Computed values

[1-100]-tilt symmetric grain boundary on (22-41) in hcp-Zr | PBEsol + Landauer transport (remark: the same calculation in r2SCAN missed its lab check; may depend on the cell's size) | RA 2.52 fΩ m² | R̄ 56.7 % | Landauer conductance per unit cross-sectional area 0.2249 ×10¹⁵ S/m²
(Y,Gd):HfO2, tetragonal P42/nmc, 3.12% Y plus 3.12% Gd cation-site substitution with compensating vacancies on 1.56% of O sites, fully relaxed, single Hf30YGdO63 SQS | DFT-PBEsol (remark: the same calculation in r2SCAN+rVV10 missed its lab check) | relative energy with respect to the ferroelectric Pca2_1 phase 37.7 meV per formula unit
gas-phase dissociative ionization e⁻ + Ni(NMe2)2 → Ni(NMe2)⁺ + NMe2 + 2 e⁻ | ωB97M-V//ωB97X-D3(BJ) (remark: not checked against measurements; a ground state's spin is unsure) | Eth (thermochemical, 0 K) 9.50 eV
dissociation of adsorbed CH2C(CH)C(CH2)CH2 into adsorbed CH2C(CH2)C(CH)CH and adsorbed H on the Ru/Si-terminated (110) surface of CsCl-type RuSi | harmonic transition-state theory on r2SCAN+rVV10//rev-vdW-DF2 (remark: the same calculation in rev-vdW-DF2 missed its lab check on barriers) | log10 of the rate constant of the forward reaction in s⁻¹ at 200 °C 6.4 | log10 of the rate constant of the forward reaction in s⁻¹ at 300 °C 7.6 | log10 of the rate constant of the forward reaction in s⁻¹ at 400 °C 8.4
gaseous TiClBr⁺, cation of: bromochlorotitanium | ωB97M-V//ωB97X-D3(BJ) | multiplicity of the electronic ground state 2
amorphous InGaZnO4 of low density (5.53 g/cm³), O atom (neighbours Ga at 1.90 Å (which has 4 O), Zn at 1.95 Å (5 O), In at 2.07 Å (4 O); 2.65 Å from the defect) at an O vacancy holding one H (charge +1; as H on metal; the missing O was bonded to 4 In; nearest metals In at 2.2 Å, In at 2.3 Å, In at 2.5 Å, In at 2.5 Å and Ga at 3.5 Å) | LAK on r2SCAN geometries (remark: such values missed their lab check; a learned potential made the glass) | ¹⁷O quadrupole coupling constant (C_Q) 4.05 MHz | quadrupolar asymmetry parameter ηQ 0.44
pristine Co(0001), bis(ethylcyclopentadienyl)ruthenium adsorbed on a full inhibitor layer of (dimethylamino)trimethylsilane (bound by SiMe3(NMe2) → SiC5H14N* + ½ H2; 2.0 per nm²), 1.47 nm² supercell, gas pressure 10 Pa | transition-state theory on optB88-vdW//r2SCAN+rVV10 (remark: not checked against measurements; with estimated vibrations) | log10 of the fractional coverage of physisorbed or chemisorbed intact molecules in equilibrium with the gas at 250 °C, not counting reactions -4.6
[Ni(C2H6O2)(H2O)4]²⁺ dissolved in water, octahedral, triplet, ligand bound by 2 alcohol OH, protonated at coordinated alcohol O ×2; ligand, in any protonation state: ethylene glycol | B3LYP-D4/C-PCM with no outer waters | shortest bond length from Ni to the ligand's alcohol OH 2.091 Å | longest bond length from Ni to the ligand's alcohol OH 2.098 Å | shortest Ni–OH2 bond length 2.073 Å | longest Ni–O(H2O) bond 2.083 Å
pristine Ru(0001), reaction CoCp(CO)2 → Co(C5H5)(CO)* + CO* (CoCp(CO)2 = dicarbonyl(cyclopentadienyl)cobalt) at a full inhibitor layer of aniline (bound by aniline → C6H6N* + ½ H2; 1.9 per nm²), less one molecule per cell,, 1.57 nm² supercell, gas pressure 10 Pa | transition-state theory on optB88-vdW//r2SCAN+rVV10 (remark: not checked against measurements; with estimated vibrations) | activation energy for reaction out of the adsorbed state from the Arrhenius equation at 250 °C 0.30 eV | log10 of the rate constant from the adsorbed state in s⁻¹ at 250 °C 10.1 | log10(k_rev/s⁻¹) at 250 °C 5.5 | log10 of the forward turnover frequency in s⁻¹ at 250 °C, neglecting the reverse reaction 4.2
bixbyite In2O3 [Ia-3], Ti on In's site next to a vacancy of In, charge -1, spin 1/2, on the In site with 6 O at a mean 2.18 Å and the In site with 6 O at a mean 2.19 Å, about C1 symmetry, nucleus: In with 6 O at 2.13 to 2.23 Å, 4.7 Å from the atom with the most spin | r2SCAN on HSE06 geometries (remark: this charge is never the stable one; the isotropic part lacks core polarization) | isotropic hyperfine coupling constant a_iso for ¹¹⁵In -26.3 MHz | axial component of the ¹¹⁵In hyperfine tensor, (A∥ − a_iso)/2 1.01 MHz
the reaction CH3NH* → CH2NH* + H* on Cu(111) | harmonic transition-state theory on rev-vdW-DF2 (remark: this method missed its lab check on barriers) | log10 of the rate constant of the forward reaction in s⁻¹ at 200 °C 3.0 | log10 of the rate constant of the forward reaction in s⁻¹ at 300 °C 4.8 | log10 of the rate constant of the forward reaction in s⁻¹ at 400 °C 6.1 | common logarithm of the rate constant of the back reaction in s⁻¹ per site, at 300 °C and unit coverages 6.7
NH adlayer on the Al/Ni-terminated NiAl(110) surface, 0.94 nm² of surface per periodic cell | rev-vdW-DF2 (remark: the surface itself rearranges; at best metastable in rev-vdW-DF2) | work function Φ at 13.8 nm⁻² 3.04 eV | adsorbate Bader charge, averaged over the adlayer, at 13.8 adsorbates/nm² -1.34 e
Sc substituting for Al paired with an N vacancy at the 180° domain wall on (10-10) in wurtzite AlN, {10-10} inversion domain boundary, IDB* structure, charge state q = +1, defect at (0.333, 0.667, 0) and (-0.333, 0.333, 0) in fractions of the nonpolar parent cell, defect coverage one per 93 Å² | LDA on r2SCAN+rVV10 geometries (remark: not checked against measurements; uncorrected for its images' field, which can attract the wall) | defect-to-DW binding energy (positive means attraction) 0.312 eV | abs(ΔE) between the two domains 0.000 eV
diamond cubic silicon [Fd-3m], germanium substitutional next to a nitrogen interstitial defect, charge 0, Cs symmetry, local vibrational mode: the 2nd highest of 3 found about its light atoms | RPBE at r2SCAN's lattice (remark: further local modes may be missing) | harmonic mode frequency ω (64-site supercell, Brillouin zone sampled at one point) 741 1/cm
beta-silicon nitride, substitutional aluminum impurity at the silicon site next to a nitrogen vacancy, charge +1, spin 1/2, on the N site with 3 Si at a mean 1.73 Å, about Cs symmetry, nucleus: Si with 3 N at 1.69 Å, with the most spin, mean of 2 alike | r2SCAN on HSE06 geometries (remark: this charge is never the stable one) | net unpaired spin inside the atomic Voronoi polyhedron 0.264 electrons
tantalum carbide (TaC) [Fm-3m], nitrogen interstitial defect, lowest-energy site, N coordinated by 1 C, N from NH3 with H2 released | PBEsol on rescaled r2SCAN geometries (remark: not checked against measurements) | dissolution energy neglecting zero-point vibrations 5.12 eV | heat of solution with the ZPE correction calculated in r2SCAN 4.75 eV